Computed values

formula	symmetry	system	theory	remark	result
TiWAl2	P4/mmm	-	r²SCAN+rVV10	-	volume 15.5 Å³ per atom
Pt3Cd3In2	#25	-	DFT-PBE	-	lattice constant a 4.840 Å; lattice constant b 6.136 Å; lattice constant c 5.104 Å; density 12.62 g/cm³; mean distance to the nearest neighbour 2.855 Å; shortest distance from Cd to its first shell of neighbours 2.876 Å
PbSrRu2O6	#225	-	SCAN	-	density of states within about 0.2 eV of the Fermi level 0.213 states/eV per atom; spin polarisation near the Fermi level -89.45 %; largest spin moment on one atom 1.346 μB
HfSnS4	#88	-	DFT (r2SCAN)	doubtful: it includes the strain energy of another functional's geometry	energy relative to the R-3m structure -249.3 meV/atom
CdSnSb2	#160	(0001) plane strained biaxially by -4.5%, remaining dimensions unchanged	DFT-PBEsol	-	mean distance to the nearest neighbour 2.698 Å; shortest distance from Sb to its first shell of neighbours 2.647 Å; longest distance from Sb to its first shell of neighbours 2.824 Å
GaAlO3	R-3c	-	DFT-PBE	-	mean electron mass 0.30 electron masses
TaNb4VN6	#123	P = 5 GPa	WC	-	net moment 0.08 μB per atom
MgZnW2O8	#3	-	DFT (r2SCAN)	-	computed band gap 3.43 eV
TaSiC2	#115	at the lattice parameters of VSiC2	rVV10	-	computed band gap 0.00 eV
ZnSnS2	#6	-	MACE-MPA-0 (machine-learned potential)	-	shear modulus (Hill average) 10.71 GPa; Young's modulus (Hill average) 29.42 GPa
RbAg4In6	#187	P = 4 GPa	DFT-PBEsol	-	volume 21.9 Å³ per atom
CaTiO3	Pm-3m	on the lattice of PbTiO3	revPBE	-	mean electron mass 0.62 electron masses